DFT results

IGZO (InGaZnO$_{4}$) (No. 10), Os$_{Ga}$ defect, with its cations ordered, net spin 2 μB at charge +3 and 1 μB at charge +2 by DD-r2SCAN (remark: such values missed their lab check) -> E$_{em}$ for electron capture at q = +3 (vertical, if radiative) 1.52 eV, vertical photoionisation energy for electron release from charge state +2 3.49 eV, vertical luminescence energy for valence-band hole capture, initial defect charge +2 0.59 eV, vertical hole photoionization energy of the defect in charge state +3 2.57 eV
a-SiO$_{2}$ (4.1 OH/nm²), bis(2,4-dimethylpentadienyl)ruthenium adsorbed on a full inhibitor layer of acetic acid (bound by AcOH + OH* → C2H3O2* + H2O; 3.4 per nm²), less one molecule per cell,, 1.45 nm² cell by rev-vdW-DF2//r2SCAN+rVV10 (remark: not checked against measurements; one patch of a glass that a learned potential made; the slab has a lower form) -> energy change on adsorption of the intact molecule (negative if bound) -0.71 eV
gaseous Hf(NH2)(NMe2)2⁺, singlet, cation of: amidobis(dimethylamido)hafnium by ωB97X-D3(BJ) -> shortest centre–ligand Hf–N bond distance 1.975 Å, longest Hf(center)–N(ligand) distance 2.004 Å, minimum N-Hf-N angle 113 °, maximum N-Hf-N angle 117 °
molybdenum segregated at the Ru(0001)∥Si-terminated 3C-SiC(111) coincidence interface, one solute atom per 0.76 nm², matched at 4:3 surface cells, rotated by 30°, SiC strained by 1.4% and 1.4% by r2SCAN meta-GGA (remark: not checked against measurements; an idealized interface, with no sites tried inside the SiC) -> solute binding energy at the most stable site relative to a substitutional site in bulk Ru, negative if bound -0.43 eV
one Ag adatom on Cl/Si(100)-(2×1) with Cl–Si–Si–Cl dimers by rev-vdW-DF2 (remark: the same calculation in r2SCAN+rVV10 missed its lab check on barriers) -> ΔE$_{hop}$, easy direction 0.156 eV, surface migration energy by the hopping mechanism, second easiest direction 0.536 eV
gas-phase reaction WO(NEt2)4 → WO(NEt2)3 + NEt2 by a collision-limit estimate on ωB97M-V//PBE0-D3(BJ) (remark: not checked against measurements) -> log10(k∞,max/s⁻¹) at 200 °C -1.8, log10(k∞,max/s⁻¹) at 300 °C 2.4, log10(k∞,max/s⁻¹) at 400 °C 5.4
surface step RuCl₄* + Al* → RuCl₃* + AlCl* on the (0001) face of ruthenium by harmonic transition-state theory on r2SCAN+rVV10//rev-vdW-DF2 (remark: the same calculation in rev-vdW-DF2 missed its lab check on barriers; further bonds break past the saddle) -> log10(k$_{f}$/s⁻¹) at 200 °C, per site at unit coverages 8.5, log10(k$_{f}$/s⁻¹) at 300 °C, per site at unit coverages 9.3, log10(k$_{f}$/s⁻¹) at 400 °C, per site at unit coverages 9.8, log10 of the site-normalized backward rate constant in s⁻¹ at unit coverages, 300 °C 6.8
the Σ35 (513)[11-2] symmetric tilt grain boundary in rock-salt TiC by PBEsol + Landauer transport (remark: the same calculation in r2SCAN missed its lab check on pure metals' clean boundaries) -> areal resistance 8.72 fΩ m², mean electron reflection probability 73.7 %, area-normalised Landauer conductance, G/A 0.08447 ×10¹⁵ S/m²
amorphous indium gallium zinc oxide with an atomic ratio of In:Ga:Zn = 3:1:2, O atom (neighbours Zn at 1.97 Å (which has 3 O), Zn at 1.99 Å (4 O), In at 2.18 Å (6 O), In at 2.26 Å (6 O); 3.05 Å from the defect) at an O vacancy (charge +1; the missing O was bonded to 3 In and 1 Zn; nearest metals Zn at 1.7 Å, In at 2.1 Å, In at 2.4 Å, In at 2.7 Å and In at 3.4 Å) by HSE06 on r2SCAN geometries (remark: not checked against measurements; a learned potential made the glass; it may ionize in a larger cell; this form is never the stable one in HSE06) -> isotropic ¹⁷O hyperfine constant a$_{iso}$ -59.1 MHz, ¹⁷O hyperfine principal value (smallest in magnitude) -49.9 MHz, intermediate-magnitude principal value of the ¹⁷O hyperfine tensor -50.2 MHz, largest-magnitude principal value of the ¹⁷O hyperfine tensor -77.3 MHz
amorphous In-Ga-Zn oxide (In:Ga:Zn = 1:3:2), In atom (bonded to 4 O; to 5 O without the defect; 3.36 Å from the defect) at an O vacancy (charge +2; the missing O was bonded to 1 In, 1 Ga and 1 Zn; nearest metals In at 2.4 Å, Zn at 2.4 Å, Ga at 3.2 Å, Ga at 3.3 Å and In at 3.4 Å) by HSE06 on r2SCAN geometries (remark: such values missed their lab check, which had only other elements; a learned potential made the glass; includes a lasting rearrangement of the glass) -> ¹¹⁵In nuclear quadrupole coupling constant (C_Q) -282 MHz
isolated Ir adatom on Ir(111) with 0.25 ML of Ga substituted into the surface layer by transition-state theory on PBEsol with r2SCAN+rVV10's prefactor (remark: not checked against measurements; the added element's arrangement is assumed) -> adatom hop rate per path along the easy diffusion direction at 25 °C 1.5e+06 s⁻¹, adatom hop rate per path along the easy diffusion direction at 100 °C 2.8e+07 s⁻¹, adatom hop rate per path along the easy diffusion direction at 250 °C 7.9e+08 s⁻¹, adatom hop rate per path along the easy diffusion direction at 400 °C 5e+09 s⁻¹
M-phase (P21/c) Hf$_{0.5}$Zr$_{0.5}$O$_{2}$ (010) film with 6 layers of metal ions and vacuum on both sides, Hf and Zr in alternate planes, with 1 HCl taken up on each face per 27 Å² cell by HSE06 on r2SCAN+rVV10 geometries (remark: not checked against measurements; sensitive to the arrangement of H) -> absolute value of the vacuum-level discontinuity across the film 0.05 eV, Δ(E$_{vac}$ − E$_{VBM}$) relative to the bare film (bulk VBM, mean of the two faces) 0.17 eV
amorphous indium gallium zinc oxide with an atomic ratio of In:Ga:Zn = 2:2:1, O atom (bonded to 2 Ga and 1 Zn at 1.80 to 1.92 Å), defect-free, quenched sample 7 by LAK on r2SCAN geometries (remark: such values missed their lab check; a learned potential made the glass) -> ¹⁷O QCC (C_Q) 4.72 MHz
surface reaction CH$_{3}$F* → CH$_{3}$* + F* on the Si-terminated IrSi(011) surface (axes b < a < c) by harmonic transition-state theory on optB88-vdW//rev-vdW-DF2 (remark: the same calculation in rev-vdW-DF2 missed its lab check on barriers; a structure isn't fully relaxed) -> base-10 logarithm of the forward reaction rate constant in s⁻¹ at 200 °C 8.9, base-10 logarithm of the forward reaction rate constant in s⁻¹ at 300 °C 9.6, base-10 logarithm of the forward reaction rate constant in s⁻¹ at 400 °C 10.0, log10 of the site-normalized backward rate constant in s⁻¹ at unit coverages, 300 °C -13.0, log10 of the fraction of gas-phase collisions with the surface that lead to reaction at 300 °C -2.3
tungsten carbide (WC) (No. 187), Ag diffusing interstitially by r2SCAN meta-GGA -> net Bader charge of the Ag atom in the transition state -0.22 e, transition-state silver magnetic moment 0.0 Bohr magnetons, saddle-point relaxation volume 21.3 Å3, shortest Ag-C interatomic distance at the saddle point 1.98 Å, shortest Ag-W interatomic distance at the saddle point 2.28 Å
MoF$_{6}$ adsorbed on OH-terminated amorphous HfO$_{2}$ (6.7 OH nm⁻²), coverage 0.84 per nm², intact by r2SCAN+rVV10 (remark: not checked against measurements; partly dissociated, with a bond stretched by over 18%; one small patch, and a learned potential made the glass; a bond of the surface opens) -> adsorption energy (negative if bound) -2.19 eV